First-principles data

RbMn(CN)3 (P21/c) / r²SCAN / asymptotic Curie temperature -26 K
GaNV$_3$ (Cmcm) / r²SCAN (remark: The state that began with all its spins parallel has lost its moments, and lies 3.8 meV per spin above this order in r2SCAN, which is far less than parallel spins do in the model. So its spins don't follow the model, and none of these values can be relied on) / asymptotic Curie temperature -345 K / maximum magnon velocity v$_{max}$ 87 km/s
GaN$_2$PV$_4$ (P$\bar{6}$m2) / r²SCAN / asymptotic Curie temperature 56 K
EuCu (Pnma) / r2SCAN+U / asymptotic Curie temperature 132 K
CoHfSc (C2/m) / r²SCAN / asymptotic Curie temperature 186 K
ordered RuBr$_{1.5}$Cl$_{1.5}$ (Pm) / r²SCAN / asymptotic Curie temperature 26 K
EuMgPd (Pnma) / r2SCAN+U / asymptotic Curie temperature 7.8 K
Zr3Co2Zn9 (Immm) / r²SCAN / asymptotic Curie temperature 165 K
CuF$_2$Ni (R$\bar{3}$m) / r²SCAN / asymptotic Curie temperature 64 K
La3GeP (Pmmn) / r²SCAN / asymptotic Curie temperature 146 K
CsEuI3 (P4/mbm) / r2SCAN+U / asymptotic Curie temperature -11 K
Pt$_3$TaTi$_2$ (Imma) / r²SCAN / asymptotic Curie temperature 223 K
AuCo$_2$V$_2$ (P4/mbm) / r²SCAN / asymptotic Curie temperature -5.3 K / maximum magnon velocity v$_{max}$ 55 km/s
Ni$_2$SnV (C2/m) / r²SCAN / asymptotic Curie temperature -137 K
Mn$_2$Ta$_3$V (P4/mmm) / r²SCAN (remark: The state that began with all its spins parallel has moments of quite other sizes, and lies 4.7 meV per spin above this order in r2SCAN, which is far less than in the model. So its spins don't follow the model, and none of these values can be relied on) / asymptotic Curie temperature -133 K
S$_2$SnV (R$\bar{3}$m) / r²SCAN (remark: With all its spins parallel, the crystal lies 23 meV per spin above this order in r2SCAN, which is far more than in the model. So its spins don't follow the model, and none of these values can be relied on) / asymptotic Curie temperature 16 K
Mn$_2$O$_4$Sr (Pmmn) / r²SCAN / asymptotic Curie temperature -342 K
PtCrO2 (R-3m) / r²SCAN / asymptotic Curie temperature -233 K
NiRu2Ir9 (P4/mmm) / r²SCAN / asymptotic Curie temperature -5.7 K
FeOTe (Cmmm) / r²SCAN / asymptotic Curie temperature -479 K
B$_2$MnV$_2$ (Immm) / r²SCAN (remark: The state that began with all its spins parallel has moments of quite other sizes and reversed spins on V, and lies 6.0 meV per spin above this order in r2SCAN, which is far less than spins in those directions do in the model. So its spins don't follow the model, and none of these values can be relied on) / asymptotic Curie temperature 103 K
ThFe2Ge2 (I4/mmm) / r²SCAN (remark: With all its spins parallel, the crystal lies 11 meV per spin above this order in r2SCAN, which is far less than in the model. So its spins don't follow the model, and none of these values can be relied on) / asymptotic Curie temperature -153 K
CaFeLaY$_2$ (P4/mmm) / r²SCAN (remark: With all its spins parallel, the crystal lies 7.8 meV per spin above this order in r2SCAN, which is far more than in the model. So its spins don't follow the model, and none of these values can be relied on) / asymptotic Curie temperature 164 K
Cu4Ge3SiO12 (Pmm2) / r2SCAN+U+rVV10 / asymptotic Curie temperature -49 K